DFT results

2H-WSe$_{2}$ (P63/mmc) with a substitutional Si_Se density of 6.7×10²⁰ cm⁻³ (2.08% of the Se sublattice), non-SOC calculation, bulk layered phase, ordered array of charge-neutral dopants, undoped lattice constants from r2SCAN+rVV10
functional: TASK on r2SCAN+rVV10 geometries
remark: not checked against measurements
calculated in-gap impurity band centroid above the valence band edge: 0.86 eV
calculated in-gap impurity band minimum (energy above the VBM): 0.81 eV
calculated upper edge of the dopant-induced band in the gap with respect to the valence-band maximum: 0.99 eV
electron filling of the in-gap dopant band: 0.0 %
degree of localisation on Si of the impurity band in the gap: 27 %
degree of localisation of the in-gap impurity band on the atoms neighbouring Si: 26 %